Computed values

According to HSE06-D3(BJ)//r²SCAN+rVV10 with a CCSD(T) cluster correction, the reaction O-H* + GeCl4 + H2O → O-GeCl3* + HCl + H2O (first ligand exchange) on α-cristobalite SiO2(101) surface with 4.9 single silanol groups/nm² (slab area 1.63 nm² per cell) (remark: r2SCAN+rVV10 missed its lab check on barriers; a higher saddle may lie on the way; a lower path may exist) has an energy barrier relative to the adsorbed reactants of 0.94 eV, an E(TS) − E(separated reactants) of -0.32 eV, an Ea,rev from an intermediate of 0.41 eV and an effective barrier with desorption included (largest climb from any state to a later one along the reaction path) of 1.14 eV.
According to HSE06-D3(BJ)//r²SCAN+rVV10 with a ωB97M-V cluster correction, the etch step (*Ge)(*GeH)Ge(OH)2 + H2O(g) + H2O(g) → (*Ge)Ge(OH)3 + *GeH2 + H2O(g) (H2O breaking the Ge-Ge chain bond, with a second H2O as the proton's relay; once the site has reacted with 1 H2O) on Ge(110) surface with each topmost Ge atom bonded to one H atom (supercell cross-section 1.36 nm²) (remark: r2SCAN+rVV10 missed its lab check on barriers; a higher saddle may lie on the way; the saddle covers only a later part of the step) has an activation barrier relative to the adsorbed reactants of 2.10 eV and a ΔE‡ measured from the separated reactants of 1.17 eV.
According to rev-vdW-DF2//r²SCAN+rVV10, the etch step (*N)2Si(OH)2 + HF(g) → (*N)SiF(OH)2 + *NH (HF breaking the Si-N back bond; once the site has reacted with 1 H2O; the site also has a dative bond to *NH2) on (0001) face of beta-Si3N4 carrying 6.0 NH2 and 6.0 NH groups per square nanometer (supercell cross-section 1.50 nm²) (remark: r2SCAN+rVV10 missed its lab check on barriers; a higher saddle may lie on the way; a lower path may exist; includes the relief of any strain from the step before) has an activation barrier relative to the adsorbed reactants of 1.29 eV and a ΔE‡ measured from the separated reactants of 0.48 eV.
At the HSE06-D3(BJ)//r²SCAN+rVV10 level, the reaction O-H* + SiMe3(NMe2) → O-SiMe3* + HNMe2 (first ligand exchange) on hydroxylated bixbyite In2O3(111) with 3.4×10¹⁴ cm⁻² bridging OH groups (periodic surface cell, 1.78 nm²) (remark: r2SCAN+rVV10 missed its lab check on barriers; a lower path may exist; the saddle may be that of another motion) shows a forward activation energy, maximum minimum-to-transition-state rise of 0.83 eV, an apparent barrier referenced to separated reactants of -0.23 eV and a backward barrier, largest climb from a minimum to a saddle of 0.72 eV.
At the r²SCAN+rVV10 level, the reaction In(CH3)2* → InCH3* + CH3* (decomposition of an adsorbed fragment; the group's CH3 moves to a surface Si atom that is three or more bonds from its site, and its In atom bonds to a surface Si atom that is two bonds from its site) at the two atoms of one dimer (Si-In(CH3)2 and Si-CH3) on otherwise clean Si0.5Ge0.5(001)-(2×1) strained to the Si lattice constant (−2.0%) (periodic surface cell, 2.36 nm²) (remark: this method missed its lab check on barriers; a state with two lone dangling bonds may have a lower, spin-polarized form; one random arrangement of the alloy) shows a reaction barrier referenced to the starting point of the path of 0.11 eV and an activation energy of the reverse reaction of 1.51 eV.
At the r²SCAN+rVV10 level, the reaction H2Se(g) → SeH* + H* (dissociative adsorption; SeH goes to the Si adatom and H to the Si rest atom) at an adatom and the nearest rest atom (bare Si and bare Si) on clean (111) surface of silicon in its 2×2 adatom reconstruction (periodic surface cell, 1.54 nm²) (remark: this method missed its lab check on barriers; no saddle was found; the barrier from the intact adsorbed state is unknown) shows a reaction barrier referenced to the starting point of the path of 0.00 eV.
At the HSE06-D3(BJ)//r²SCAN+rVV10 level, the ligand transfer F* + In(CH3)3 → CH3* + InF(CH3)2, which hands CH3 to a top Hf atom (originally bonded to 5 F and 3 O) on fluorine-terminated m-HfO2(-111) with a F surface density of 18.3 nm⁻² (1.31 nm^2 surface supercell) (remark: r2SCAN+rVV10 missed its lab check on barriers; a barrierless path may exist; a lower path may exist; the starting site has a lower form; the surface is metastable, as it has a lower form) shows an activation barrier relative to the adsorbed state of 0.53 eV, an energy of the TS referenced to the separated reactants of -0.18 eV and a reverse barrier from the adsorbed products of 1.00 eV.
According to rev-vdW-DF2 on r²SCAN+rVV10 geometries, the reaction Al-O + NH3 → Al-NH2 + H-O of one molecule with one Al-O bond in amorphous-phase Al3O3N (one typical site, r(Al–O) = 1.98 Å, CN of attacked Al = 3 O + 2 N, CN of leaving O = 3 Al, θ(Al–O–Al) = 88°, 123° from the reacting bond) (remark: barely checked against measurements; a learned potential made the glass; other bonds change too; probably about 0.2 eV too low, to judge by coupled cluster on molecules; the search is unsure in glasses with a metal; next to no barrier is left with zero-point energy) has an activation barrier ΔE‡ referenced to the molecule's most stable precursor state at the bond of 0.04 eV.
According to r²SCAN+rVV10, the etch step *Ga + *OH + HCl(g) → *Ga-Cl + H2O(g) (HCl turning OH into H2O) on OH/H-terminated GaAs(110) (OH on every top Ga, H on every top As) (1.35 nm^2 surface supercell) (remark: not checked against measurements; a higher saddle may lie on the way; the saddle covers only a later part of the step; the surface is metastable, as it has a lower form) has an activation energy referenced to the starting configuration of the path of 0.09 eV, an energy of the TS referenced to the separated reactants of -0.81 eV and an overall activation energy with desorption included, taken as the largest climb from any state to a later one of 0.54 eV.
At the HSE06-D3(BJ)//r²SCAN+rVV10 level, the reaction OH* + N2H4 → NHNH2* + H2O (surface group's replacement) on hydroxylated α-Al2O3(0001) surface bearing 15.3 bridging OH per nm² (slab area 1.37 nm² per cell) (remark: not checked against measurements; a higher saddle may lie on the way; the product isn't quite the equation's) shows an energy barrier relative to the adsorbed reactants of 3.13 eV, an E(TS) − E(separated reactants) of 2.46 eV and a reverse barrier from the adsorbed products of 0.31 eV.